DFT results

| formula | space group | case | functional | result |
|---|---|---|---|---|
| monoclinic HfO2 | P21/c | N on O's site next to Sc on Hf's site, charge +1, spin 1/2, on the O site with 3 Hf at a mean 2.08 Å, about C1 symmetry, nucleus: Sc with 6 O at 2.05 to 2.26 Å and 1 N at 2.13 Å, part of the defect, 2.13 Å from the atom with the most spin | HSE06 | spin-up minus spin-down electron count in the atom's Voronoi cell -0.003 electrons; Ns↑ − Ns↓ in the atom's PAW sphere -0.001 electrons; spin-up minus spin-down p occupation in the atom's PAW sphere -0.001 electrons; Nd↑ − Nd↓ in the atom's PAW sphere -0.006 electrons |
| 4H-carborundum | P6_3mc | O_C–Ti_Si center, 4H polytype, charge -1, spin 1/2, on the hexagonal site of C and the quasi-cubic site of Si, about Cs symmetry, nucleus: Si with 4 C at 1.85 to 1.89 Å, 2.93 Å from the atom with the most spin, mean of 2 alike | r2SCAN on HSE06 geometries | spin-up minus spin-down electron count in the atom's Voronoi cell 0.016 electrons |